{"formula": "OsAl", "sg": "Pm-3m, no. 221", "case": "rhenium replacing aluminum", "xc": "r2SCAN", "Bader charge of Re [e]": 0.51, "magnetic moment of Re [μB]": 0, "relaxation volume [Å³]": 2.9, "shortest Re-Os distance [Å]": 2.60, "shortest Re-Al distance [Å]": 3.02}